Simulation summary

crystal  symmetry  theory  result
L12 ZrAl<sub>3</sub>  Pm-3m  DFT-r2SCAN  electrical resistivity due to phonon scattering at 300 K in the direction of highest conductivity, calculated with r²SCAN 9.94 uOhm cm; resistivity anisotropy ρ<sub>max</sub>/ρ<sub>min</sub> (r2SCAN) 1; phonon-limited resistivity at 77 K from the Ziman formula (r2SCAN) 1.02 uOhm cm; phonon-limited (1/ρ)(dρ/dT) at T = 300 K from r2SCAN 0.39 % per K; Drude mean free time of electrons at 300 K from the r2SCAN functional 10.6 fs; Drude plasma frequency calculated with r2SCAN 6.81 eV
ThRhSn  P-62m  DFT-r2SCAN  electrical resistivity due to phonon scattering at 300 K in the direction of highest conductivity, calculated with r²SCAN 26.46 uOhm cm; resistivity anisotropy ρ<sub>max</sub>/ρ<sub>min</sub> (r2SCAN) 2.73; phonon-limited resistivity at 77 K from the Ziman formula (r2SCAN) 9.62 uOhm cm; phonon-limited (1/ρ)(dρ/dT) at T = 300 K from r2SCAN 0.34 % per K; Drude mean free time of electrons at 300 K from the r2SCAN functional 23.4 fs; Drude plasma frequency calculated with r2SCAN 2.14 eV
AlB2-type TiB<sub>2</sub>  P6/mmm  DFT-r2SCAN  electrical resistivity due to phonon scattering at 300 K in the direction of highest conductivity, calculated with r²SCAN 6.21 uOhm cm; resistivity anisotropy ρ<sub>max</sub>/ρ<sub>min</sub> (r2SCAN) 1.28; phonon-limited resistivity at 77 K from the Ziman formula (r2SCAN) 0.18 uOhm cm; phonon-limited (1/ρ)(dρ/dT) at T = 300 K from r2SCAN 0.55 % per K; τ<sub>Drude</sub>(300 K) 51.6 fs; Drude plasma frequency calculated with r2SCAN 3.76 eV
LuThAsS  R3m  DFT-r2SCAN  electrical resistivity due to phonon scattering at 300 K in the direction of highest conductivity, calculated with r²SCAN 38.30 uOhm cm; resistivity anisotropy ρ<sub>max</sub>/ρ<sub>min</sub> (r2SCAN) 1.37; phonon-limited resistivity at 77 K from the Ziman formula (r2SCAN) 8.43 uOhm cm; phonon-limited (1/ρ)(dρ/dT) at T = 300 K from r2SCAN 0.35 % per K; Drude mean free time of electrons at 300 K from the r2SCAN functional 6.7 fs; Drude plasma frequency calculated with r2SCAN 4.16 eV